Calculated properties

Compound  Space group  Theory  Remark  ΔE_mix vs. R3m AgAlOSe and R3m AgGaOSe [meV atom⁻¹]
Ag4AlGa3O4Se4  R3m, #160  SevenNet-0 (machine-learned potential)  doubtful: it includes the strain energy of another functional's geometry  -1.179